Simulation summary

| formula | space group | theory | average volume per atom [Å^3/atom] |
|---|---|---|---|
| BaPdPt₂O₆ | Cmmm | SCAN+rVV10 | 12.7 |